First-principles data

| Crystal | Space group | Case | Method | Remark | Calculated bandgap narrowing [eV] | ΔE_v relative to the perfect crystal [eV] | ΔE_c relative to the perfect crystal (positive = higher in energy) [eV] |
|---|---|---|---|---|---|---|---|
| SiC | F-43m | coherent twin boundary on (111), a rotation twin, under 2% tensile biaxial strain in the plane, repeated every 35 Å | TASK on r²SCAN geometries | not checked against measurements; a shift away from the gap comes only from the repetition; not converged with the faults' spacing | -0.063 | 0.003 | 0.066 |